First-principles data

Task: estimate the PET-OMat-S+D3(BJ) (machine-learned potential) result for Te replacing Se (TeSe) (site 1 of 3) in dialuminum triselenide in Cc (substituted fraction x = 1/18).
Answer: substitution energy 0.88 eV

Q: What does PBEsol give for the (11-20) surface of CoPd in R-3m (7.9 Å film)?
A: The electronic DOS in a window of about ±0.2 eV centered on the Fermi energy is 1.198 states/eV per atom, the spin polarization P close to the Fermi level is -77.95 % and the maximum spin magnetic moment on a single atom is 2.004 Bohr magnetons.

Task: estimate the LDA result for ordered Sn0.5Ge0.5Se in Pmc2_1 (remark: doubtful: it includes the strain energy of another functional's geometry).
Answer: E_form -0.30 eV atom⁻¹

Q: What does LDA give for the (100) surface of Li3Cl2I in I4/mmm (7.8 Å film)?
A: The E_vac − E_VBM is 5.26 eV.